Simulation summary

DFT-HSE06 gives interstitial O in the HfO2/Si(001) interface region (0.6 Å into the Si from interface 2, lower (001) face of Si against HfO2, bonded to 2 Si at charge +2 and to 2 Si at charge 0) (remark: one site in one model; one charge is only metastable; this method missed its lab check) a transition level above valence band of Si (+1/0) of -0.32 eV, a transition level below conduction band of Si (+1/0) of 1.45 eV, a transition level above valence band of amorphous HfO2 (+1/0) of 2.54 eV and a transition level below conduction band of amorphous HfO2 (+1/0) of 3.02 eV. HISS predicts that interstitial H near the interfaces of the HfO2/SiO2 stack on Si(110) (interface 1 (upper (110) face of Si, against SiO2), 0.6 Å deep in Si, 1 bonded Si neighbours when charged +1, 1 when charged -1) (remark: one site in one model; its depth differs with its charge; the same calculation in HSE06 missed its lab check) has a transition level above valence band of Si (+1/-1) of 1.21 eV. DFT-r2SCAN predicts that an N vacancy complexed with added chlorine near the interface of a Si3N4 film with its Si(001) substrate (0.1 Å deep in Si, measured from interface 1) (remark: one site in one model; one charge is only metastable; includes a wider rearrangement of the stack; the same calculation in HSE06 missed its lab check) has a transition level above valence band of Si (-1/-2) of 1.19 eV. DFT-HSE06 predicts that a Si dangling bond with three O back-bonds plus an added S atom near the interface between SiO2 and Si(110) (4.3 angstroms inside the SiO2 (amorphous) from interface 2) (remark: one site in one model; a lower structure may be missing; this method missed its lab check) has a transition level above valence band of Si (0/-1) of 0.66 eV. DFT-r2SCAN gives a Si vacancy containing 2 H atoms close to the interface between Si4O5N2 and the underlying Si(001) (1.0 Å deep in Si, measured from interface 1) (remark: one site in one model; one charge is only metastable; includes a wider rearrangement of the stack; the same calculation in HSE06 missed its lab check) a transition level above valence band of Si (+2/0) of -0.65 eV, a transition level above valence band of Si (+1/0) of -0.69 eV, a transition level above valence band of Si (0/-1) of 1.59 eV and a transition level above valence band of Si (0/-2) of 1.39 eV.